Relaxed structures from a DFT study of F on O's site next to a vacancy of O in SnO (P4/nmm)

They can include metastable forms, forms that only their symmetry keeps from distorting, and reference structures, such as a clean host or a free molecule. Many lattices were held, and may come from another functional. Learned potentials proposed many of the starting structures, and made any amorphous part.

A supercell with the defect (1 F, 58 O and 60 Sn atoms, charge +1), relaxed in r2SCAN:
119
Lattice="-3.8079 -7.6159 9.8774 7.6159 3.8079 9.8774 -7.6159 11.4238 0" pbc="T T T"
Sn -2.847 4.684 1.148
Sn -6.675 8.57 1.154
Sn -0.928 -0.969 3.785
Sn -4.744 2.853 3.764
Sn -0.938 2.854 3.774
Sn -4.745 6.658 3.813
Sn -0.966 6.689 3.788
Sn -4.755 10.48 3.808
O -2.837 -0.962 4.927
O -4.742 0.946 4.916
O -0.944 0.941 4.928
O 2.853 0.964 4.944
O -2.838 2.853 4.924
O 0.948 2.861 4.95
O -4.746 4.752 4.939
O -0.951 4.767 4.922
O -8.551 8.561 4.947
O -0.96 8.583 4.95
O -6.651 6.651 4.956
O -2.848 6.662 4.963
O -4.754 8.562 4.957
O -6.654 10.468 4.954
O -2.862 10.482 4.975
Sn -2.845 -2.861 6.091
Sn -2.843 0.944 6.07
Sn 0.95 0.955 6.102
Sn -6.662 4.733 6.088
Sn -2.839 4.748 6.085
Sn 0.941 4.776 6.095
Sn -6.655 8.564 6.11
Sn -2.854 8.575 6.119
Sn -2.867 12.395 6.11
Sn -4.746 -0.956 8.718
Sn -0.97 -0.926 8.718
Sn -8.696 2.795 8.696
Sn -4.62 2.866 8.688
Sn -0.921 2.854 8.734
Sn 2.843 2.853 8.73
Sn 2.841 6.648 8.699
Sn -8.582 6.661 8.699
Sn -4.746 6.688 8.719
Sn -0.946 6.673 8.724
Sn -4.761 10.479 8.719
Sn -0.967 10.484 8.726
Sn -1.015 14.268 8.717
O -0.982 -2.833 9.847
O -10.516 2.838 9.839
O 4.761 6.644 9.838
O 2.852 8.555 9.847
O -2.826 -4.795 9.879
O -4.736 -2.892 9.861
O -6.647 -1.025 9.9
O -2.891 -0.921 9.891
O 0.941 -0.942 9.86
O 2.85 0.947 9.881
O -4.827 0.993 9.878
O -0.962 0.956 9.906
F -6.576 2.941 9.892
O -2.844 2.862 9.878
O 0.953 2.853 9.896
O 4.741 2.854 9.896
O -8.525 4.693 9.851
O 6.663 4.749 9.877
O -4.775 4.773 9.879
O -0.953 4.762 9.88
O 2.847 4.763 9.877
O -6.689 6.705 9.875
O -2.851 6.677 9.879
O 0.945 6.662 9.878
O -4.768 8.574 9.888
O -0.938 8.589 9.879
O -2.865 10.47 9.883
O 0.977 10.499 9.87
O -0.968 12.371 9.913
Sn -2.848 -6.668 11.025
Sn -2.855 -2.863 11.028
Sn 0.93 -2.807 11.024
Sn -6.729 0.805 11.041
Sn 0.949 0.948 11.045
Sn -2.85 4.786 11.039
Sn 0.953 4.768 11.04
Sn 4.754 4.76 11.031
Sn -2.855 8.582 11.038
Sn 0.965 8.561 11.027
Sn 4.74 0.941 11.053
Sn -2.881 0.953 11.051
Sn -6.669 4.919 11.064
Sn 2.869 2.845 13.646
Sn -0.956 2.864 13.642
Sn -0.944 6.664 13.636
Sn -0.964 -4.745 13.675
Sn 2.858 -0.951 13.668
Sn -0.966 -0.937 13.663
Sn -4.792 2.863 13.664
Sn -4.776 6.685 13.668
Sn -0.93 10.475 13.666
O 0.937 -4.737 14.824
O -0.971 -2.838 14.817
O 2.858 -2.85 14.832
O -2.873 -0.921 14.825
O 0.941 -0.939 14.814
O 2.861 0.949 14.821
O -0.958 0.97 14.811
O -2.874 2.873 14.794
O 0.957 2.856 14.792
O -4.774 4.78 14.818
O -0.952 4.763 14.799
O -2.858 6.671 14.789
O 0.962 6.66 14.787
O -0.943 8.564 14.799
O -2.835 10.464 14.812
Sn -2.863 4.774 15.939
Sn 0.97 4.757 15.94
Sn 0.94 -2.836 15.976
Sn -2.855 0.981 15.966
Sn 0.947 0.967 15.962
Sn -2.836 8.555 15.964
Sn 2.869 -0.976 18.581
Sn -0.938 2.842 18.596
